Calculated properties

crystal; symmetry; theory; result
Li4MnTaO6; #5; r2SCAN+U; "hole mass (at 4° from [101]) 1.4 m_e; hole mass (along b) 3.5 m_e; hole mass (at 4° from [10−1]) 8.9 m_e"
Hf2ON2; #9; r2SCAN; "hole mass (at 22° from the normal to the ab plane) 1.2 m_e; hole mass (along [10−1]) 2.1 m_e; hole mass (along b) 2.1 m_e"
Ba2CaCuMn2F14; #15; r2SCAN+U; hole mass (along b) 5.5 m_e
C26H24CuF2N4O8; #2; r2SCAN+rVV10; hole mass (at 12° from b) 35 m_e
Cs2ZnPo2; #72; r2SCAN+rVV10; "hole mass (along a) 0.88 m_e; hole mass (along c) 1.1 m_e; hole mass (along b) 16 m_e"
CsClF6; #166; r2SCAN; "hole mass (in the ab plane) 6.1 m_e; hole mass (along c) 42 m_e"
FeSc7Br12; R-3; r2SCAN+rVV10; "hole mass (in the ab plane) 4.3 m_e; hole mass (along c) 2.1 m_e"
SrScO(BO3); #62; r2SCAN; "hole mass (along a) 1.2 m_e; hole mass (along c) 3.2 m_e; hole mass (along b) 6.5 m_e"
Na2Mn3Br6Cl2; #166; r2SCAN+U+rVV10; hole mass (in the ab plane) 1.5 m_e
Tl2Bi2SnO6; #147; r2SCAN+rVV10; "hole mass (in the ab plane) 1.2 m_e; hole mass (along c) 0.61 m_e"
TlLa(SeO3)2; #15; r2SCAN; "hole mass (at 2° from a) 2.3 m_e; hole mass (along b) 3.1 m_e; hole mass (at 2° from the normal to the ab plane) 32 m_e"
C14H18Br2HgN2; #2; r2SCAN+rVV10; "hole mass (at 12° from a) 2.5 m_e; hole mass (at 21° from the normal to the ac plane) 9.3 m_e"